Calculated properties

| crystal | space group | case | method | remark | result |
|---|---|---|---|---|---|
| Cd3HgSeS3 | Amm2, orthorhombic | - | Stillinger-Weber (force field) | - | volume 26 Å³/atom |
| Y2MnS4 | Fd-3m | +3% uniaxial strain along [001] | HSE | - | calculated band gap 1.9 eV |
| Mn6N | P-31m, trigonal | - | SevenNet-l3i5 (machine-learned potential) | - | volume 10 Å³/atom |
| Ca3GdNP2 | Immm, orthorhombic | - | r²SCAN | - | volume 23 Å³/atom |
| La3Cu2Sn4 | C2/m, monoclinic | lattice fixed to that of La3Au2Sn4 | r²SCAN | - | elastic Debye temperature 245.5 K |
| CaCd2AsSb | P3m1, trigonal | - | PET-OMat-S (machine-learned potential) | without LO-TO splitting | highest zone-center phonon frequency 167 cm-1 |
| HgZn3Se2Te2 | Pmm2, orthorhombic | - | PET-OMat-S+D3(BJ) (machine-learned potential) | - | volume 27 Å³/atom |
| LaY2Co4Ga2 | C2/m | +0.75% uniaxial strain along [001] | r²SCAN | - | longest distance from La to its first shell of neighbours 2.676 Å |
| IrAsTe | Pca21, orthorhombic | -2.25% uniaxial strain parallel to [010] | mBJ | - | mean electron effective mass 0.77 m_e |
| RhPt3 | Pmmn | - | HSEsol | - | calculated band gap 0.0 eV |
| TaW3S3Se5 | P3m1, trigonal | - | vdW-DF2 | - | density of states within about 0.4 eV of the Fermi level 0.211 states/eV per atom |
| Ta3VCo2 | Fmm2 | +1% uniaxial strain along [001] | r²SCAN | - | lattice constant a 4.898 Å; lattice constant b 8.412 Å; lattice constant c 8.541 Å; density 13.43 g/cm³; mean distance to the nearest neighbour 2.520 Å; shortest distance from Co to its first shell of neighbours 2.449 Å |
| GeSb4Se7 | P-3m1, trigonal | - | r2SCANh | doubtful | calculated band gap 0.5 eV |
| PbSn4O9 | C2, monoclinic | - | MACE-MPA-0 (machine-learned potential) | - | lowest optical phonon at the zone centre (negative if imaginary) 33.62 cm⁻¹ |
| cubic ScPb2TaO6 | Fm-3m, cubic | - | GGA-PBEsol | - | calculated smallest direct gap 2.513 eV |
| RbBrF2 | R-3m, rhombohedral | - | r²SCAN | - | mean electron effective mass 1.16 m_e |
| Ta2Zn | Fmmm, orthorhombic | - | WC | - | density of states within about 0.2 eV of the Fermi level 0.788 states/eV per atom; mean Fermi velocity 4.545 10⁵ m/s |
| β-BeO | - | - | r2SCAN-L | - | hole mass (harmonic mean over directions) 1.298 m_e |
| GaAlPSb | P3m1 | - | GGA-PBEsol | - | bulk modulus 62 GPa |
| Ti2RuCoSb2 | R3m | - | r²SCAN | - | volume 18 Å³/atom |
| La2Rh4IrAs3 | P-4m2, tetragonal | - | HSE | - | calculated band gap 0.0 eV |
| In2Ga2GeO8 | C2/m | -1% biaxial strain in the (001) plane | HSE06@PBE | - | calculated smallest direct gap 3.405 eV |
| Si13C | I-4m2, tetragonal | - | PET-OMat-S (machine-learned potential) | - | shear modulus (Hill average) 63.72 GPa; Young's modulus (Hill average) 156.1 GPa; elastic constant C11 180.8 GPa; elastic constant C12 39.78 GPa; elastic constant C13 62.25 GPa; elastic constant C33 161.4 GPa |
| Ti2NbCo8Al | Fmmm, orthorhombic | biaxially strained by +2% in the (001) plane | PET-OMAD-S (machine-learned potential) | - | energy relative to the unstrained cell 8.726 meV/atom; mean in-plane stress, positive in tension 5.843 GPa |